Computed values

rev-vdW-DF2 on r²SCAN+rVV10 geometries run on isolated Pd atom on suspended defect-free single-layer h-BN, strained 6% biaxially in tension (remark: not checked against measurements) finished: energy barrier for passing through the monolayer from the landing site = 4.28 eV
ωB97X-D3(BJ) run on gaseous Ta(NEt)Cl3, name: trichloro(ethylimido)tantalum finished: E_ZPE = 2.053 eV